Calculated properties

Q: What does harmonic transition-state theory on r2SCAN+rVV10//rev-vdW-DF2 give for the surface reaction SiH3Cl* → SiH3* + Cl* on silicon-terminated NiSi2(111) precovered with 5.2 CH2CHCH2/nm² (1.15 nm² surface supercell) (remark: the same calculation in rev-vdW-DF2 missed its lab check on clean surfaces' barriers; the layer has a lower arrangement that the search missed; the surface itself rearranges; the layer rearranges into a higher form than its reference, and a lower one may exist; the search may have missed a lower arrangement of the layer; only an estimate, as no saddle converged)?
A: The common logarithm of the reaction probability per surface collision from the gas phase at 300 °C, layer blocking not included is -21.3.